Simulation summary

Hf₀.₅Zr₀.₅O₂:Sc,W (6.25 and 3.12 cat%, respectively) in the monoclinic P21/c phase (no applied stress, one SQS realization with cell contents Zr₁₅Hf₁₄Sc₂WO₆₄) was studied in r2SCAN+rVV10, where its average QTAIM atomic charge of W equals 3.13 e.